DFT results

When CB electrons in WTeO6 [R-3] is calculated with r2SCAN + spin-orbit coupling, the S at carrier concentration 1e+18 cm⁻³ and T = 900 K is -677 μV K⁻¹, the S at carrier concentration 1e+19 cm⁻³ and T = 900 K is -479 μV K⁻¹, the S at carrier concentration 1e+20 cm⁻³ and T = 900 K is -284 μV K⁻¹ and the S at carrier concentration 1e+21 cm⁻³ and T = 900 K is -115 μV K⁻¹.